Computed values

PBEsol gives Bi₄As₃Se [Pm] a mass density of 8.77 g/cm^3, an energy relative to competing phases of 35 meV/atom and a DOS(EF) of 0.39 per eV per atom.
r2SCAN gives Mg₂Ta₂O₇ (110) [C2/m] a surface energy σ of 1.05 J/m2.